Cu<sub>3</sub>InPd<sub>2</sub> [P4/mmm] by PET-OMat-S (machine-learned potential) → lowest q = 0 optical phonon frequency ν<sub>opt</sub> (minus sign if imaginary) 86.43 1/cm
KB3S5 [P1], +1.2% uniaxial strain along [010] by DD-PBE0 → calculated direct band gap 4.453 eV
InAlN<sub>2</sub> [P-4m2], +1% strain applied along the [100] axis by r2SCAN → lowest q = 0 optical phonon frequency ν<sub>opt</sub> (minus sign if imaginary) 211.0 1/cm, mean high-frequency relative permittivity 5.685, isotropically averaged refractive index n(λ → ∞) 2.384
Ni<sub>3</sub>CoMn<sub>2</sub>Sc<sub>2</sub> [Fmmm] by PBEsol (remark: doubtful: it relaxed to a cell whose proportions differ from the given one's by over 8%) → magnetization M 1.1 μ_B/atom
AlPdF<sub>6</sub> [C2/m] by vdW-DF-cx → V/N 12 Å³ per atom
Sc<sub>2</sub>Se<sub>3</sub> [Immm] by r2SCAN → calculated band-gap energy 1.0 eV [expt.: Sc2Se3 (Fddd): band gap 2.13 eV]
AuHf<sub>4</sub>SiC<sub>2</sub> [P-6m2] by HSE06 → calculated band-gap energy 0.0 eV
PtRuO<sub>4</sub> [Cmmm], pressurized to 2 GPa by r2SCAN → average DOS within approximately ±0.2 eV of the Fermi level 0.580 states/eV per atom